Calculated properties

formula & case & method & remark & result \\
\hline
charge-compensated Sc-doped tetragonal ZrO2 (P42/nmc) with Sc on 6.25% of cation sites and vacancies on 1.56% of O sites & clamped to the polar phase's (001) plane at 0% biaxial strain, in its own lowest orientation, one quasi-random Zr30Sc2O63 cell & r²SCAN+rVV10 & - & average dynamical charge of Sc, Born (transverse) 3.97 e; average dynamical charge of Zr, Born (transverse) 5.40 e; average dynamical charge of O, Born (transverse) -2.70 e \\
hydroxylated monoclinic-phase HfO2 (-111), OH site density 2.3 per nm² terminal plus 2.3 per nm² bridging & reaction O-H* + HfBr4 → O-HfBr3* + HBr (first ligand exchange), 1.31 nm² cell & RPBE//r²SCAN+rVV10 & not checked against measurements; other bonds change too & energy of the separated products relative to the separated reactants -0.11 eV; E(adsorbed products) − E(separated reactants), before desorption -0.08 eV; energy cost of desorbing the gaseous product from the surface -0.04 eV \\